First-principles data

Ti2InC (P63/mmc)
functional: DFT-PBE
volume per atom: 15.3 Å^3/atom

IrCoCu₄Al₆ (P2/m), under 12 GPa pressure
functional: DFT-PBEsol
volume per atom: 12.6 Å^3/atom